1. tetragonal copper aluminum silicide Cu₅Al₂Si (I4/mmm, no. 139): MACE-MPA-0 (machine-learned potential) volume 12.6 Å³/atom